DFT results

alpha-cristobalite SiO2 (101) surface carrying 4.9 × 10¹⁴ single silanols/cm², band of the antisymmetric Hf-Cl stretch of Cl bonded to Hf (mixed with the skeletal bend at Hf bonded to two Cl and three O; 2 modes per cell) at the reacting site after the step O-HfCl3* + iPrOH → O-HfCl2(OiPr)* + HCl (earlier: HfCl4 binds at O-H and loses Cl as HCl), 1.6 nm² per periodic cell by rev-vdW-DF2 (remark: such values missed their lab check in r2SCAN+rVV10; the product may have lower forms; less sure, as it couples to atoms that were held) → harmonic freq. (intensity-weighted avg.) 334 cm⁻¹
β-Si3N4(0001) with 6.0 NH2 and 6.0 NH per nm², band of the Si-N stretch of NH2 bonded to Si (2 modes per cell) at the reacting site before the step N-H* + SiMe3Cl → N-SiMe3* + HCl, 1.5 nm² cell by r²SCAN+rVV10 (remark: such values missed their lab check in r2SCAN+rVV10) → harmonic freq. (intensity-weighted avg.) 836 cm⁻¹, harmonic vibrational frequency upon H-to-D isotopic substitution 794 cm⁻¹
clean (110) surface of molybdenum, band of the antisymmetric deformation of CH3 bonded to Al and Mo (mixed with the antisymmetric deformation of CH3 bonded to Al; the higher in wavenumber of 2 such; one mode per cell) at the reacting site after the step AlMe3 → AlMe2* + Me*, 1.1 nm² per periodic cell by PBEsol (remark: such values missed their lab check in r2SCAN+rVV10; the product may have lower forms) → harmonic wavenumber 1357 cm⁻¹
rhombohedral LaAlO3 [R-3c], Mg on Al's site next to interstitial H, charge 0, C1 symmetry, local vibrational mode: the 2nd highest of 4, a bend or wag of H across its bond to O by RPBE at r²SCAN's lattice (remark: may depend on the cell's size and k-points) → harmonic wavenumber 1254 cm⁻¹
diamond-cubic Ge, Mg on a lattice site, at the measured lattice, charge -2, Td symmetry, local vibrational mode: the only one, 3-fold degenerate by RPBE (remark: the cell may be too small) → vibrational wavenumber in the harmonic approximation using a cell with 64 sites and a single k point 381 cm⁻¹
adsorbate-free Si(001)-(2x1), band of the bend of GeH bonded to three Si (2 modes per cell) at the reacting site after the step H2O(g) → OH* + H* (at neighbouring atoms of two dimers in one row (bare Ge and bare Ge)), 2.4 nm² per periodic cell by PBEsol (remark: the product may have lower forms) → harmonic freq. (intensity-weighted avg.) 533 cm⁻¹
bare InP(110), band of the antisymmetric C-H stretch of CH3 bonded to Si (6 modes per cell) at the reacting site after the step SiMe3(NMe2) → SiMe3* + NMe2*, 1.5 nm² cell by rev-vdW-DF2 (remark: the product may have lower forms) → harmonic freq. (intensity-weighted avg.) 2998 cm⁻¹
clean (0001) surface of ruthenium, band of the bend of CH bonded to two C, Pt and Ru (the 8th highest in wavenumber of 8 such; 2 modes per cell) at the reacting site after the step Pt(MeCp)Me3 → C9H15Pt* + H* (Pt(MeCp)Me3 dissociates at a C-H bond of the ring's methyl), 1.0 nm² per periodic cell by PBEsol (remark: such values missed their lab check in r2SCAN+rVV10; the product may have lower forms) → harmonic freq. (intensity-weighted avg.) 687 cm⁻¹
cubic diamond (C), C–Mg defect pair (C_i–Mg_C), charge -1, C1 but nearly Cs symmetry, further mode above the host's phonon bands: the 2nd highest of 3, largest on a C with 4 C as neighbours by r2SCAN → harmonic wavenumber 1444 cm⁻¹
zinc-blende CdTe, P–As defect pair (P_Te–As_Te), charge +2, C1 symmetry, local vibrational mode: the highest of 5 found about its light atoms, mainly a stretch of As-P by PBEsol at r²SCAN's lattice (remark: the defect has a further local mode, which wasn't calculated) → vibrational wavenumber in the harmonic approximation using a cell with 64 sites and a single k point 324 cm⁻¹
bare α-Al2O3(0001), band of the antisymmetric Al-O stretch of O bonded to three Al and Mo (the higher in wavenumber of 2 such; one mode per cell) at the reacting site after the step MoF6 → MoF5* + F*, 1.4 nm² cell by r²SCAN+rVV10 (remark: such values missed their lab check in r2SCAN+rVV10; the product may have lower forms) → harmonic wavenumber 777 cm⁻¹
ordered Hf0.5Zr0.5O2 [Pc, #7], Si–F defect pair (Si_Hf–F_O), polar orthorhombic phase, Hf and Zr in alternate (001) planes, charge +1, at a 3-fold site of O, C1 symmetry, local vibrational mode: the 2nd highest of 3, mainly a stretch of O-Si by r2SCAN (remark: its lab check passed, but had no case like this) → harmonic wavenumber 928 cm⁻¹, ω_harm (defect ²⁸Si → ³⁰Si) 916 cm⁻¹, harmonic LVM frequency with one ¹⁶O located 1.63 Å from the defect Si replaced by ¹⁸O 906 cm⁻¹
wurtzite GaN, Mg–In defect pair (Mg_Ga–In_Ga), charge -1, Cs symmetry, local vibrational mode: the highest of 3, in a phonon gap by RPBE at r²SCAN's lattice (remark: its lab check passed, but had no case like this) → harmonic wavenumber 368 cm⁻¹
hydroxylated m-HfO2(-111) (2.3 terminal OH and 2.3 μ-OH per nm²), band of the skeletal bend at C bonded to two C and N (mixed with the skeletal bend at CH bonded to two C; the 2nd highest in wavenumber of 3 such; one mode per cell) at the reacting site after the step OH* + aniline → NHPh* + H2O, 1.3 nm² per periodic cell by rev-vdW-DF2 (remark: such values missed their lab check in r2SCAN+rVV10; the product may have lower forms) → harmonic wavenumber 540 cm⁻¹
Ir(111) covered by a quarter monolayer of fcc-hollow O in a (2×2) structure, band of the C-C stretch of CH bonded to two C and Ru (mixed with the bend of CH bonded to two C and Ru; the 4th highest in wavenumber of 4 such; one mode per cell) at the reacting site after the step Ru(EtCp)2 → C14H17Ru* + H* (Ru(EtCp)2 dissociates at a C-H bond of an ethyl's CH3), 1.0 nm² per periodic cell by rev-vdW-DF2 (remark: such values missed their lab check in r2SCAN+rVV10; the product may have lower forms) → harmonic wavenumber 1034 cm⁻¹
cubic Y2O3 [Ia-3, #206], O–Al defect pair (O_i–Al_Y), charge +2, C1 symmetry, local vibrational mode: the highest of 3 by RPBE at r²SCAN's lattice (remark: its lab check passed, but had no case like this) → harmonic wavenumber 842 cm⁻¹
AlN(10-10) passivated with one NH2 group on every outermost Al and one H atom on every outermost N, band of the bend of NH bonded to three Al (the 3rd highest in wavenumber of 4 such; one mode per cell) at the reacting site after the step N-H* + HfCl4 → N-HfCl3* + HCl, 0.9 nm² per periodic cell by PBEsol (remark: the product may have lower forms) → harmonic wavenumber 938 cm⁻¹
zinc-blende Si0.5Ge0.5, vacancy–B defect pair (V_Si–B_Ge), an ordered alloy, charge +1, C3v symmetry, local vibrational mode: the highest of 4, 2-fold degenerate by HSE06 at r²SCAN's lattice → vibrational wavenumber in the harmonic approximation using a cell with 64 sites and a single k point 686 cm⁻¹
4H-SiC, vacancy–Si defect pair (V_C–Si_C), 4H polytype, charge +1, C1 symmetry, local vibrational mode: the highest of 2, in a phonon gap by r2SCAN (remark: its lab check passed, but had no case like this) → harmonic wavenumber 663 cm⁻¹, ω_harm (defect ²⁸Si → ³⁰Si) 653 cm⁻¹
OH-terminated amorphous InGaZnO4 (6.9 OH nm⁻²), band of the O-H stretch of OH bonded to two Zn (one mode per cell) at the reacting site after the step O-H* + O-SiH2(NHtBu)* → (O)2SiH2* + tBuNH2 (earlier: SiH2(NHtBu)2 binds at O-H and loses NHtBu as tBuNH2), 1.2 nm² per periodic cell by r²SCAN+rVV10 (remark: such values missed their lab check in r2SCAN+rVV10; one small patch, and a learned potential made the glass; the product may have lower forms) → harmonic wavenumber 3769 cm⁻¹, anharmonic frequency (Morse estimate) 3579 cm⁻¹, harmonic vibrational frequency upon H-to-D isotopic substitution 2745 cm⁻¹
tetragonal SnO, H–Na defect pair (H_i–Na_Sn), charge 0, C1 symmetry, local vibrational mode: the 2nd highest of 3, a bend or wag of H across its bond to O by PBEsol at r²SCAN's lattice → harmonic wavenumber 886 cm⁻¹
hexagonal La2O3 [P-3m1, #164], vacancy–N defect pair (V_O–N_O), charge 0, at a 4-fold site of O and a 6-fold site of O, Cs symmetry, local vibrational mode: the only one by PBEsol at r²SCAN's lattice (remark: its lab check passed, but had no case like this; may lie within the host's longitudinal optical band) → harmonic wavenumber 541 cm⁻¹
zinc-blende GaAs [F-43m, #216], Li–C defect pair (Li_i–C_As), charge 0, C3v symmetry, local vibrational mode: the highest of 4, mainly a stretch of Ga-C by PBEsol at r²SCAN's lattice → vibrational wavenumber in the harmonic approximation using a cell with 64 sites and a single k point 519 cm⁻¹
clean (111) surface of gold, band of the rock of CH3 bonded to N (the highest in wavenumber of 4 such; one mode per cell) at the reacting site after the step SiMe3(NMe2) → SiMe3* + NMe2*, 1.2 nm² per periodic cell by PBEsol (remark: such values missed their lab check in r2SCAN+rVV10; the real surface's full reconstruction is left out; the product may have lower forms) → harmonic wavenumber 1150 cm⁻¹